First-principles data

Within PBEsol, MnRb2Te2 (space group Ibam) is found to have a first-shell Te bond distance (max.) of 2.719 Å.
Within r2SCAN, Zn5SSe2Te2 (space group Imm2) (uniaxial strain ε = -2.4% along [100]) is found to have a first-shell Te bond distance (max.) of 2.602 Å and an average transverse strain of 0.685 %.
Within PBE+D3(BJ), VMo2WTe8 (space group Pm) (under biaxial strain of +2.4% in the (001) plane) is found to have a first-shell Te bond distance (max.) of 2.853 Å and a (001) out-of-plane strain of -1.682 %.
Within r2SCAN, In2TeS (space group Ima2) (at p = 2 GPa) is found to have a first-shell Te bond distance (max.) of 2.808 Å and a ΔV/V of -6.806 %.
MoW3Se2Te6 (space group Pm) (under biaxial strain of -3% in the (001) plane) was studied in r2SCAN+D3(BJ), where its first-shell Te bond distance (max.) equals 2.778 Å and its (001) out-of-plane strain equals 2.757 %.
Within r2SCAN, Cd3TeS2 (space group Cmc21) is found to have a first-shell Te bond distance (max.) of 2.831 Å.
Within PBE+D3(BJ), Sb2Te3 (space group Pnma) is found to have a first-shell Te bond distance (max.) of 3.275 Å.
Within PBE, In8SeSTe6 (space group Cmm2) (uniaxial strain ε = -1.5% along [010]) is found to have a first-shell Te bond distance (max.) of 2.864 Å and an average transverse strain of 0.310 %.
Within PBEsol, In4TeSeS2 (space group Pm) (under biaxial strain of -1.5% in the (001) plane) is found to have a first-shell Te bond distance (max.) of 2.885 Å and a (001) out-of-plane strain of 0.711 %.
Pt3TeSe5 (space group Cm) (under biaxial strain of -0.8% in the (010) plane) was studied in PBE+D3(BJ), where its first-shell Te bond distance (max.) equals 2.639 Å and its (010) out-of-plane strain equals 0.458 %.
Cd4SeTe3 (space group Cm) (under biaxial strain of +1.2% in the (100) plane) was studied in r2SCAN, where its first-shell Te bond distance (max.) equals 2.872 Å and its (100) out-of-plane strain equals -0.954 %.
Within r2SCAN+D3(BJ), Ga4TeSe3 (space group P2/m) (+3% biaxial strain in the (001) plane) is found to have a first-shell Te bond distance (max.) of 2.669 Å and a (001) out-of-plane strain of -1.724 %.